DFT results

With r2SCAN meta-GGA, we obtain for LiPdF5 [C2/c] a hole eff. mass (11° from bc-plane normal) of 5.2 m₀, a b-axis hole effective mass of 5.3 m₀ and a hole mass 11° off the c-axis of 23 m₀. Calculations on K3RhCl6 [P21/c] with r2SCAN+rVV10 yield a shear modulus G of 11.7 GPa, a modulus of elasticity of 30.2 GPa, a Poisson ratio of 0.29, a theoretical density of 2.81 g cm⁻³, a bulk modulus under hydrostatic loading of 24.1 GPa and an A^U of 0.18.